First-principles data

crystal	system	theory	remark	result
hydroxylated α-Al2O3(0001), with 15.3 bridging OH per nm²	reaction O-Co(C5H5)* + H2O → O-Co(OH)* + CpH (co-reactant's ligand exchange; following O-H* + CoCp2 → O-Co(C5H5)* + CpH; the grafted Co is bonded to one O and two OH of the surface), 1.37 nm² cell	transition-state theory on rev-vdW-DF2//r2SCAN+rVV10	r2SCAN+rVV10 missed its lab check on barriers; a higher saddle may lie on the way; the products lie above the transition state; the reference surface isn't in its lowest form; the reference surface relaxed to a lower form; the surface rearranged as it relaxed	log10 r (r in s⁻¹ per free site), from the gas phase at 1 Torr and 100 °C -5.0; log10 r (r in s⁻¹ per free site), from the gas phase at 1 Torr and 200 °C -3.5; log10 r (r in s⁻¹ per free site), from the gas phase at 1 Torr and 300 °C -2.5; log10 r (r in s⁻¹ per free site), from the gas phase at 1 Torr and 400 °C -1.8; log10 k (s⁻¹) for barrier crossing from the adsorbed state, 100 °C -2.4; log10 k (s⁻¹) for barrier crossing from the adsorbed state, 200 °C 0.7
bare Pd(111)	reaction NH3 → NH2* + H* (dissociative adsorption), 1.05 nm² cell	transition-state theory on r2SCAN+rVV10	this method missed its lab check on barriers; r2SCAN+rVV10's magnetism here may be an artefact	log10 r (r in s⁻¹ per free site), from the gas phase at 1 Torr and 300 °C -0.6; log10 r (r in s⁻¹ per free site), from the gas phase at 1 Torr and 400 °C 0.0; log10 k (s⁻¹) for barrier crossing from the adsorbed state, 100 °C -5.6; log10 k (s⁻¹) for barrier crossing from the adsorbed state, 200 °C -1.7; log10 k (s⁻¹) for barrier crossing from the adsorbed state, 300 °C 0.9; log10 k (s⁻¹) for barrier crossing from the adsorbed state, 400 °C 2.7
Si(111), with one H on each top Si atom	etch step (*Si)GeI3 + H2O(g) → *SiH + GeI3(OH)(g) (H2O breaking the last Ge-Si back bond), 1.15 nm² cell	transition-state theory on RPBE//r2SCAN+rVV10	r2SCAN+rVV10 missed its lab check on barriers; a lower path may exist; a structure isn't fully relaxed	log₁₀ of the barrier-crossing rate (s⁻¹ per free site) from the gas phase at 25 °C and 1 Torr -27.6; log₁₀ of the barrier-crossing rate (s⁻¹ per free site) from the gas phase at 250 °C and 1 Torr -14.6; log₁₀ of the barrier-crossing rate (s⁻¹ per free site) from the gas phase at 600 °C and 1 Torr -7.5
H-terminated Ge(111) (one H per surface Ge atom)	etch step (*Ge)SiH(OH)2 + HF(g) → *GeH + SiHF(OH)2(g) (HF breaking the last Si-Ge back bond), 1.25 nm² cell	transition-state theory on HSE06-D3(BJ)//r2SCAN+rVV10 with a CCSD(T) cluster correction	r2SCAN+rVV10 missed its lab check on barriers	log₁₀ of the barrier-crossing rate (s⁻¹ per free site) from the gas phase at 25 °C and 1 Torr -19.4; log₁₀ of the barrier-crossing rate (s⁻¹ per free site) from the gas phase at 250 °C and 1 Torr -10.0; log₁₀ of the barrier-crossing rate (s⁻¹ per free site) from the gas phase at 600 °C and 1 Torr -4.9; log₁₀ of the surface reaction rate constant k (s⁻¹) from the adsorbed state at 25 °C -15.0; log₁₀ of the surface reaction rate constant k (s⁻¹) from the adsorbed state at 250 °C -3.1; log₁₀ of the surface reaction rate constant k (s⁻¹) from the adsorbed state at 600 °C 3.2
amorphous SiO2 with 4.1 OH per nm²	reaction (O)2Si(SiCl3)Cl* + H2O → (O)2Si(SiCl3)(OH)* + HCl (co-reactant's ligand exchange; following O-H* + Si2Cl6 → O-Si(SiCl3)Cl2* + HCl and then O-H* + O-Si(SiCl3)Cl2* → (O)2Si(SiCl3)Cl* + HCl; the grafted Si is bonded to two O of the surface; SiCl3 = trichlorosilyl), 1.45 nm² cell	transition-state theory on rev-vdW-DF2//r2SCAN+rVV10	r2SCAN+rVV10 missed its lab check on barriers; a higher saddle may lie on the way; one patch of a glass that a learned potential made	log10 of the barrier-crossing rate in s⁻¹ per vacant site from the gas phase at 100 °C and 1 Torr -1.9; log10 of the barrier-crossing rate in s⁻¹ per vacant site from the gas phase at 200 °C and 1 Torr -1.3; log10 of the barrier-crossing rate in s⁻¹ per vacant site from the gas phase at 300 °C and 1 Torr -0.8; log10 of the barrier-crossing rate in s⁻¹ per vacant site from the gas phase at 400 °C and 1 Torr -0.5; log10 k for the surface reaction of the adsorbed reactant (k in s⁻¹, 100 °C) 2.2; log10 k for the surface reaction of the adsorbed reactant (k in s⁻¹, 200 °C) 4.1
ScF$_{3}$(100), fivefold site	ligand transfer F* + SiCl3(CH3) → Cl* + SiFCl2(CH3), which hands Cl to a top Sc atom (originally bonded to 5 F), 1.62 nm² cell	transition-state theory on RPBE//r2SCAN+rVV10	r2SCAN+rVV10 missed its lab check on barriers; the barrier may be largely the molecule's release from another site; this method's largest rise lies between other states	log10 r (r in s⁻¹ per free site) from the gas phase at 1 Torr, 150 °C -8.8; log10 r (r in s⁻¹ per free site) from the gas phase at 1 Torr, 250 °C -7.1; log10 r (r in s⁻¹ per free site) from the gas phase at 1 Torr, 350 °C -5.9
LaF$_{3}$(0001) slab	ligand transfer F* + AlH(CH3)2 → H* + AlF(CH3)2, which hands H to a top La atom (originally bonded to 9 F), 1.33 nm² cell	transition-state theory on RPBE//r2SCAN+rVV10	r2SCAN+rVV10 missed its lab check on barriers; a higher saddle may lie on the way; a lower path may exist; other bonds change too; the barrier may be largely the molecule's release from another site; the products lie above the transition state; the saddle may be that of another motion	log10 r (r in s⁻¹ per free site) from the gas phase at 1 Torr, 350 °C -3.6; log10 k (k in s⁻¹) at 150 °C, starting from the adsorbed state 0.3; log10 k (k in s⁻¹) at 250 °C, starting from the adsorbed state 2.4; log10 k (k in s⁻¹) at 350 °C, starting from the adsorbed state 3.9
otherwise bare InP(110)	reaction AsH3(g) + CH3* → AsH2* + CH4(g) (exchange with a surface group; the molecule's H atom bonds to the surface group's C atom, and the rest of the molecule stays on the surface) at a surface In atom, a neighbouring P bears H, 1.47 nm² cell	transition-state theory on r2SCAN+rVV10	not checked against measurements	log10 r (r in s⁻¹ per free site), from the gas phase at 1 Torr and 400 °C 0.3; log10 r (r in s⁻¹ per free site), from the gas phase at 1 Torr and 550 °C 0.6; log10 r (r in s⁻¹ per free site), from the gas phase at 1 Torr and 700 °C 0.8; log10 k (s⁻¹) for barrier crossing from the adsorbed state, 400 °C 5.6; log10 k (s⁻¹) for barrier crossing from the adsorbed state, 550 °C 6.7; log10 k (s⁻¹) for barrier crossing from the adsorbed state, 700 °C 7.5
clean (10$\bar{1}$0)-oriented GaN surface	reaction C3H8(g) → CH(CH3)2* + H* (dissociative adsorption; CH(CH3)2 goes to the Ga atom and H to the N atom) at two top atoms that face each other across a trough (bare Ga and bare N), 1.32 nm² cell	transition-state theory on r2SCAN+rVV10	this method missed its lab check on barriers	log10 r (r in s⁻¹ per free site), from the gas phase at 1 Torr and 700 °C 0.2; log10 r (r in s⁻¹ per free site), from the gas phase at 1 Torr and 900 °C 0.5; log10 r (r in s⁻¹ per free site), from the gas phase at 1 Torr and 1100 °C 0.8; log10 k (s⁻¹) for barrier crossing from the adsorbed state, 700 °C 8.4; log10 k (s⁻¹) for barrier crossing from the adsorbed state, 900 °C 9.1; log10 k (s⁻¹) for barrier crossing from the adsorbed state, 1100 °C 9.5
AlN(10$\bar{1}$0) with OH on every surface Al and H on every surface N, one per atom	reaction O-H* + InMe3 → O-InMe2* + CH4 (first ligand exchange), 0.93 nm² cell	transition-state theory on HSE06-D3(BJ)//r2SCAN+rVV10	r2SCAN+rVV10 missed its lab check on barriers	log10 r (r in s⁻¹ per free site), from the gas phase at 1 Torr and 200 °C 3.5; log10 r (r in s⁻¹ per free site), from the gas phase at 1 Torr and 300 °C 2.8; log10 r (r in s⁻¹ per free site), from the gas phase at 1 Torr and 400 °C 2.3; log10 k (s⁻¹) for barrier crossing from the adsorbed state, 100 °C 5.2; log10 k (s⁻¹) for barrier crossing from the adsorbed state, 200 °C 6.9; log10 k (s⁻¹) for barrier crossing from the adsorbed state, 300 °C 7.9
hydroxylated monoclinic HfO2(-111), with 2.3 terminal OH and 2.3 bridging OH per nm²	reaction O-H* + InMe3 → O-InMe2* + CH4 (first ligand exchange), 1.31 nm² cell	transition-state theory on rev-vdW-DF2//r2SCAN+rVV10	r2SCAN+rVV10 missed its lab check on barriers	log10 r (r in s⁻¹ per free site), from the gas phase at 1 Torr and 100 °C 3.3; log10 r (r in s⁻¹ per free site), from the gas phase at 1 Torr and 200 °C 2.3; log10 r (r in s⁻¹ per free site), from the gas phase at 1 Torr and 300 °C 1.7; log10 r (r in s⁻¹ per free site), from the gas phase at 1 Torr and 400 °C 1.3; log10 k (s⁻¹) for barrier crossing from the adsorbed state, 100 °C 5.6; log10 k (s⁻¹) for barrier crossing from the adsorbed state, 200 °C 7.2
Ge(001) surface with a 2×1 surface unit cell and H termination	reaction SnCl4(g) + H* → SnCl3* + HCl(g) (exchange with a surface group; the two bonds swap partners) at a surface Sn atom next to Ge, 2.56 nm² cell	transition-state theory on HSE06-D3(BJ)//r2SCAN+rVV10	not checked against measurements	log10 r (r in s⁻¹ per free site), from the gas phase at 1 Torr and 300 °C -3.2; log10 r (r in s⁻¹ per free site), from the gas phase at 1 Torr and 400 °C -2.3; log10 r (r in s⁻¹ per free site), from the gas phase at 1 Torr and 500 °C -1.7; log10 k (s⁻¹) for barrier crossing from the adsorbed state, 300 °C 3.2; log10 k (s⁻¹) for barrier crossing from the adsorbed state, 400 °C 4.7; log10 k (s⁻¹) for barrier crossing from the adsorbed state, 500 °C 5.8
hydroxylated (001) surface of anatase TiO$_{2}$, bearing 4.7 terminal OH groups per square nanometre	reaction OH* + phenol → OPh* + H2O (surface group's replacement), 1.28 nm² cell	transition-state theory on rev-vdW-DF2//r2SCAN+rVV10	not checked against measurements; the products lie above the transition state	log10 r (r in s⁻¹ per free site), from the gas phase at 1 Torr and 100 °C 2.6; log10 r (r in s⁻¹ per free site), from the gas phase at 1 Torr and 200 °C 2.1; log10 r (r in s⁻¹ per free site), from the gas phase at 1 Torr and 300 °C 1.7; log10 r (r in s⁻¹ per free site), from the gas phase at 1 Torr and 400 °C 1.5; log10 k (s⁻¹) for barrier crossing from the adsorbed state, 100 °C 5.3; log10 k (s⁻¹) for barrier crossing from the adsorbed state, 200 °C 6.8
CaF$_{2}$(111) slab	ligand transfer F* + Hacac → acac* + HF, which hands acac to a top Ca atom (originally bonded to 7 F), 1.52 nm² cell	transition-state theory on r2SCAN+rVV10	this method missed its lab check on barriers; a lower path may exist; the products lie above the transition state	log10 r (r in s⁻¹ per free site) from the gas phase at 1 Torr, 150 °C 1.3; log10 r (r in s⁻¹ per free site) from the gas phase at 1 Torr, 250 °C 1.0; log10 r (r in s⁻¹ per free site) from the gas phase at 1 Torr, 350 °C 0.8; log10 k (k in s⁻¹) at 150 °C, starting from the adsorbed state 4.5; log10 k (k in s⁻¹) at 250 °C, starting from the adsorbed state 6.0; log10 k (k in s⁻¹) at 350 °C, starting from the adsorbed state 7.1
β-Si$_{3}$N$_{4}$(0001) with a mixed termination of 6.0 NH$_{2}$ nm⁻² and 6.0 NH nm⁻²	etch step (*N)SiF3 + H2S(g) → *NH + SiF3(SH)(g) (H2S breaking the last Si-N back bond; once the site has reacted with 2 HF; the site also has a dative bond), 1.50 nm² cell	transition-state theory on HSE06-D3(BJ)//r2SCAN+rVV10 with a ωB97M-V cluster correction	r2SCAN+rVV10 missed its lab check on barriers; other bonds change too; the reference surface relaxed to a lower form	log₁₀ of the barrier-crossing rate (s⁻¹ per free site) from the gas phase at 25 °C and 1 Torr -15.6; log₁₀ of the barrier-crossing rate (s⁻¹ per free site) from the gas phase at 250 °C and 1 Torr -8.0; log₁₀ of the barrier-crossing rate (s⁻¹ per free site) from the gas phase at 600 °C and 1 Torr -3.8; log₁₀ of the surface reaction rate constant k (s⁻¹) from the adsorbed state at 25 °C -10.8; log₁₀ of the surface reaction rate constant k (s⁻¹) from the adsorbed state at 250 °C -1.1; log₁₀ of the surface reaction rate constant k (s⁻¹) from the adsorbed state at 600 °C 4.0
GaF$_{3}$(01$\bar{1}$2), fivefold site	ligand transfer F* + BCl3 → Cl* + BFCl2, which hands Cl to a top Ga atom (originally bonded to 5 F; already with 2 Cl in place of as many F), 2.01 nm² cell	transition-state theory on HSE06-D3(BJ)//r2SCAN+rVV10	r2SCAN+rVV10 missed its lab check on barriers; a higher saddle may lie on the way; other bonds change too; the saddle covers only a later part of the step	log10 r (r in s⁻¹ per free site) from the gas phase at 1 Torr, 250 °C -6.9; log10 r (r in s⁻¹ per free site) from the gas phase at 1 Torr, 350 °C -5.6; log10 k (k in s⁻¹) at 150 °C, starting from the adsorbed state -8.8; log10 k (k in s⁻¹) at 250 °C, starting from the adsorbed state -4.6; log10 k (k in s⁻¹) at 350 °C, starting from the adsorbed state -1.8
β-ZrF4(100) with one added ZrF4 unit	ligand transfer F* + NbCl5 → Cl* + NbFCl4, which hands Cl to the added Zr atom (originally bonded to 6 F), 1.54 nm² cell	transition-state theory on RPBE//r2SCAN+rVV10	r2SCAN+rVV10 missed its lab check on barriers; a higher saddle may lie on the way; a lower path may exist	log10 r (r in s⁻¹ per free site) from the gas phase at 1 Torr, 150 °C -6.1; log10 r (r in s⁻¹ per free site) from the gas phase at 1 Torr, 250 °C -5.1; log10 r (r in s⁻¹ per free site) from the gas phase at 1 Torr, 350 °C -4.3
zb-ZnS(110), bare	etch step HF(g) → F (on 1 Zn) + H (on 1 S), with the surface's Zn-S parted (HF splitting its H-F bond, starting over Zn and S), 1.22 nm² cell	transition-state theory on ωB97M-V//r2SCAN+rVV10	not checked against measurements	log10 r (r in s⁻¹ per free site) from the gas phase at 1 Torr, 25 °C -3.9; log10 r (r in s⁻¹ per free site) from the gas phase at 1 Torr, 250 °C -1.0; log10 r (r in s⁻¹ per free site) from the gas phase at 1 Torr, 600 °C 0.6; log10 k (k in s⁻¹) at 25 °C, starting from the adsorbed state -3.4; log10 k (k in s⁻¹) at 250 °C, starting from the adsorbed state 3.5; log10 k (k in s⁻¹) at 600 °C, starting from the adsorbed state 7.1
Cl-terminated Si$_{0.5}$Ge$_{0.5}$(100)-(2×1) with one Cl per dimer atom	etch step (*GeCl)(*Si)2SiCl + HCl(g) → (*GeCl)(*Si)SiCl2 + *SiH (HCl breaking the Si-Si back bond), at the Si that starts bonded to Cl at 2.05, Si at 2.34, Si at 2.36 and Ge at 2.47 Å, whose 2.36 Å bond breaks, 1.22 nm² cell	transition-state theory on r2SCAN+rVV10	this method missed its lab check on barriers; one random arrangement of the alloy	log₁₀ of the barrier-crossing rate (s⁻¹ per free site) from the gas phase at 25 °C and 1 Torr -21.4; log₁₀ of the barrier-crossing rate (s⁻¹ per free site) from the gas phase at 250 °C and 1 Torr -11.0; log₁₀ of the barrier-crossing rate (s⁻¹ per free site) from the gas phase at 600 °C and 1 Torr -5.3; log₁₀ of the surface reaction rate constant k (s⁻¹) from the adsorbed state at 25 °C -15.3; log₁₀ of the surface reaction rate constant k (s⁻¹) from the adsorbed state at 250 °C -4.0
MgF$_{2}$(110) slab	ligand transfer F* + BCl3 → Cl* + BFCl2, which hands Cl to a top Mg atom (originally bonded to 5 F; already with 1 Cl in place of as many F), 1.58 nm² cell	transition-state theory on HSE06-D3(BJ)//r2SCAN+rVV10	r2SCAN+rVV10 missed its lab check on barriers; a lower path may exist; the products lie above the transition state	log10 r (r in s⁻¹ per free site) from the gas phase at 1 Torr, 250 °C 1.1; log10 r (r in s⁻¹ per free site) from the gas phase at 1 Torr, 350 °C 1.1; log10 k (k in s⁻¹) at 150 °C, starting from the adsorbed state 0.8; log10 k (k in s⁻¹) at 250 °C, starting from the adsorbed state 3.2; log10 k (k in s⁻¹) at 350 °C, starting from the adsorbed state 4.8
clean InAs(110)	reaction H2S(g) → SH* + H* (dissociative adsorption; SH goes to the In atom and H to the As atom) at two bonded surface atoms (bare In and bare As), 1.57 nm² cell	transition-state theory on rev-vdW-DF2//r2SCAN+rVV10	r2SCAN+rVV10 missed its lab check on barriers	log10 r (r in s⁻¹ per free site), from the gas phase at 1 Torr and 400 °C 0.4; log10 r (r in s⁻¹ per free site), from the gas phase at 1 Torr and 550 °C 0.8; log10 r (r in s⁻¹ per free site), from the gas phase at 1 Torr and 700 °C 1.2; log10 k (s⁻¹) for barrier crossing from the adsorbed state, 400 °C 6.0; log10 k (s⁻¹) for barrier crossing from the adsorbed state, 550 °C 7.3; log10 k (s⁻¹) for barrier crossing from the adsorbed state, 700 °C 8.1
adsorbate-free Al(111)	etch step CF4(g) → CF2 (on 1 Al) + 2 F (each on 1 Al) (CF4 breaking its C-F bond), 1.10 nm² cell	transition-state theory on rev-vdW-DF2//r2SCAN+rVV10	not checked against measurements	log10 r (r in s⁻¹ per free site) from the gas phase at 1 Torr, 25 °C -12.6; log10 r (r in s⁻¹ per free site) from the gas phase at 1 Torr, 250 °C -5.5; log10 r (r in s⁻¹ per free site) from the gas phase at 1 Torr, 600 °C -1.5; log10 k (k in s⁻¹) at 25 °C, starting from the adsorbed state -4.4
clean GaAs(111)B-2×2	reaction Zn(C2H5)2(g) → ZnC2H5* + C2H5* (dissociative adsorption) at two atoms of one trimer (bare As and bare As), 1.66 nm² cell	transition-state theory on RPBE//r2SCAN+rVV10	r2SCAN+rVV10 missed its lab check on barriers	log10 r (r in s⁻¹ per free site), from the gas phase at 1 Torr and 400 °C -11.8; log10 r (r in s⁻¹ per free site), from the gas phase at 1 Torr and 550 °C -9.6; log10 r (r in s⁻¹ per free site), from the gas phase at 1 Torr and 700 °C -8.0
3C-SiC(001)-2×1 with H on all other surface sites	reaction H(g) + NH2* → NH* + H2(g) (abstraction by a radical) at a surface Si atom, a neighbouring Si bears H, 1.52 nm² cell	transition-state theory on RPBE//r2SCAN+rVV10	r2SCAN+rVV10 missed its lab check on barriers	log10 r (r in s⁻¹ per free site), from the gas phase at 1 Torr and 1100 °C 4.1; log10 r (r in s⁻¹ per free site), from the gas phase at 1 Torr and 1350 °C 4.2; log10 r (r in s⁻¹ per free site), from the gas phase at 1 Torr and 1600 °C 4.4
bare TiN(100)	reaction NH3 → NH2* + H* (dissociative adsorption), 1.16 nm² cell	transition-state theory on r2SCAN+rVV10	this method missed its lab check on barriers; its electronic state is in doubt	log10 r (r in s⁻¹ per free site), from the gas phase at 1 Torr and 200 °C 1.9; log10 r (r in s⁻¹ per free site), from the gas phase at 1 Torr and 300 °C 2.0; log10 r (r in s⁻¹ per free site), from the gas phase at 1 Torr and 400 °C 2.0; log10 k (s⁻¹) for barrier crossing from the adsorbed state, 100 °C 0.1; log10 k (s⁻¹) for barrier crossing from the adsorbed state, 200 °C 2.5; log10 k (s⁻¹) for barrier crossing from the adsorbed state, 300 °C 4.2
m-WO$_{3}$(001) (clean)	reaction NH3 → NH2* + H* (dissociative adsorption), 1.08 nm² cell	transition-state theory on RPBE//r2SCAN+rVV10	r2SCAN+rVV10 missed its lab check on barriers; the saddle may be that of another motion	log10 r (r in s⁻¹ per free site), from the gas phase at 1 Torr and 400 °C -9.8; log10 k (s⁻¹) for barrier crossing from the adsorbed state, 100 °C -16.0; log10 k (s⁻¹) for barrier crossing from the adsorbed state, 200 °C -9.9; log10 k (s⁻¹) for barrier crossing from the adsorbed state, 300 °C -5.8; log10 k (s⁻¹) for barrier crossing from the adsorbed state, 400 °C -3.0